First-principles data

Within r²SCAN+rVV10, an inhibitor layer of butanoic acid (bound by nPrCOOH → C4H7O2* + ½ H2) on bare (111) face of copper (1.48 nm² cell, 0.7 molecules per nm²) is found to have a fraction of the surface covered by the molecules' van der Waals spheres of 0.19, a diameter of the widest opening of 9.1 Å and a mean height of the molecules' top atoms above the surface of 5.3 Å.